Calculated properties

At the rev-vdW-DF2 level, Rh(C2H4) adsorbed on Al/Rh-terminated RhAl(110) shows a shortest bond from adsorbate Rh to surface Al of 2.35 Å, a shortest bond from adsorbate Rh to surface Rh of 2.76 Å, a longest Rh-C bond length within the adsorbate of 2.23 Å, a longest C-H bond length within the adsorbate of 1.10 Å and a C-C bond length within the adsorbate of 1.40 Å.